formula, symmetry, method, remark, computed bandgap [eV]
rhombohedral Ho1 Na1 S2, R-3m, r²SCAN+rVV10, 4f levels left out, 2.63